With r2SCAN+rVV10, we obtain for the etch step (*O)Si(CH3)3 + COF2(g) → (*O)SiF(CH3)2 + CH3(COF)(g) (COF2 replacing CH3) on α-cristobalite SiO$_{2}$(101) surface with 2.4 trimethylsiloxy groups/nm² and 2.4 OH/nm² (1.63 nm² supercell) (remark: not checked against measurements) a pre-reaction adsorption energy, negative for a bound state of -0.36 eV, a net reaction energy including product desorption, relative to the separated reactants of -1.93 eV, a ΔE$_{rxn}$ (separated reactants → separated products, most favourable site found) of -2.22 eV and an E(adsorbed products) − E(separated reactants) of -2.55 eV.
With r2SCAN on r2SCAN+rVV10 geometries, we obtain for a surface Si atom (bonded to 2 Si and 4 Ti, and to Si of the adsorbate; 0.1 Å above the adsorbate-free surface's top heavy atom) beside reacted SiHCl3 (split into Cl2HSi (on Si and Ti) and Cl (on Ti)) on bare (001) surface of C54-TiSi$_{2}$ (adsorption density 0.64 nm⁻²) (remark: the thin slab distorts; the surface is metastable, as it has a lower form; other products may be lower) a Bader charge on Si in the ground state of -0.16 e and an atoms-in-molecules (AIM) charge on Si with the core vacancy present and its charge counted of -1.05 e.